crystal  system  method  remark  result
amorphous HfO2 with 6.7 OH groups/nm²  Si atom (bonded to 2 Cl, and to O of the surface) of intact adsorbed SiCl2, adsorption density 0.84 nm⁻²  HSE06 ΔSCF on r2SCAN+rVV10 geometries  not checked against measurements; one small patch, and a learned potential made the glass; a bond of the surface opens  silicon 2p3/2 core-electron binding energy shift (ΔCEBE) from Si bonded to 2 Cl in gaseous SiCl2 -4.02 eV
clean Mo(110) surface  Si atom (in CH3Si; bonded to C, and to 4 Mo of the surface) of reacted SiMeCl3 (split into CH3Si (on Mo) and 3 × Cl (on Mo)), adsorption density 0.89 nm⁻²  r2SCAN ΔSCF on r2SCAN+rVV10 geometries  not checked against measurements; other products may be lower  core-level Si 2p3/2 binding-energy shift (relative to Si bonded to C and 3 Cl in gaseous SiMeCl3, after adding the adsorbate-free surface's work function) -5.80 eV; initial-state part of the Si 2p3/2 shift (relative to Si bonded to C and 3 Cl in gaseous SiMeCl3, after adding the adsorbate-free surface's work function) -2.33 eV; final-state (screening) part of the Si 2p3/2 shift (relative to Si bonded to C and 3 Cl in gaseous SiMeCl3, after adding the adsorbate-free surface's work function) -3.47 eV
clean TiN(100) slab  Si atom (bonded to Ti of the surface) of intact adsorbed SiI4, adsorption density 0.86 nm⁻²  r2SCAN ΔSCF on r2SCAN+rVV10 geometries  not checked against measurements; partly dissociated, with a bond stretched by over 18%; at best metastable, as a reacted form is lower  XPS chemical shift of Si 2p3/2 vs. Si bonded to 4 I in SiI4(g) (adsorbate-free surface work function added) -6.72 eV; silicon 2p3/2 chemical shift (initial-state part, relative to silicon bonded to 4 I in SiI4 vapour, after adding the work function of the surface without adsorbates) -3.73 eV; final-state (FS) term of the Si 2p3/2 CLS (ref. Si bound to 4 I in SiI4 gas, adsorbate-free surface WF added) -2.99 eV
hydroxylated anatase TiO2(001), with 4.7 terminal OH per nm²  Si atom (in ClH2Si; bonded to 2 H and Cl, and to O of the surface) of the adsorbed product of the step O-H* + SiH2Cl2 → O-SiH2Cl* + HCl, coverage 0.78 per nm²  PBEsol ΔSCF on r2SCAN+rVV10 geometries  not checked against measurements; the real surface's full reconstruction is left out; the product may have lower forms  chemical shift of the silicon 2p3/2 binding energy relative to Si with 2 H and 2 Cl neighbours in SiH2Cl2 vapour -1.56 eV
α-cristobalite SiO2(101) surface with 4.9 single silanol groups per nm²  Si atom (in C3H9O2Si; bonded to 2 O and C, and to O of the surface) of the adsorbed product of the step O-H* + SiMe(OMe)3 → O-SiMe(OMe)2* + MeOH, adsorption density 0.61 nm⁻²  HSE06 ΔSCF on r2SCAN+rVV10 geometries  not checked against measurements; the product may have lower forms  core-level Si 2p3/2 binding-energy shift (relative to Si bonded to 3 O and C in gaseous SiMe(OMe)3) 0.85 eV
clean Rh(111) surface  Si atom (in SiH; bonded to H, and to 3 Rh of the surface) of the adsorbed product of the step SiH2Cl* → SiH2* + Cl* (earlier: SiH2Cl2 dissociates at its bond to Cl), adsorption density 1.01 nm⁻²  r2SCAN ΔSCF on r2SCAN+rVV10 geometries  not checked against measurements; the product may have lower forms  Si 2p3/2 CLS (reference: Si bonded to 2 H and 2 Cl in SiH2Cl2 gas, adsorbate-free surface WF added) -4.68 eV; Si 2p3/2 initial-state CLS (vs. Si bonded to 2 H and 2 Cl in gas-phase SiH2Cl2, adsorbate-free surface work function added) -0.92 eV; final-state (screening) part of the Si 2p3/2 shift (relative to Si bonded to 2 H and 2 Cl in gaseous SiH2Cl2, after adding the adsorbate-free surface's work function) -3.76 eV
hydroxylated monoclinic ZrO2 (-111) facet with 4.5 μ-OH groups per nm²  Si atom (bonded to 3 H and N, and to 2 O of the surface) of intact adsorbed trisilylamine, adsorption density 0.75 nm⁻²  HSE06 ΔSCF on r2SCAN+rVV10 geometries  not checked against measurements  ΔEB(Si 2p3/2) relative to gaseous SiH3(NSi2H6) (reference Si bound to 3 H and N) -1.53 eV
bixbyite In2O3(111) fluorinated to 3.4 bridge-bonded F atoms nm⁻²  Si atom (in C3H9Si; bonded to 3 C, and to F of the surface) of reacted SiMe3Cl (split into C3H9FSi (with F from the slab, with no bond to the surface) and Cl (on In)), adsorption density 0.56 nm⁻²  PBEsol ΔSCF on r2SCAN+rVV10 geometries  not checked against measurements; other products may be lower  ΔBE(Si 2p3/2) vs. Si bonded to 3 C and 1 Cl in Me3SiCl(g) 0.18 eV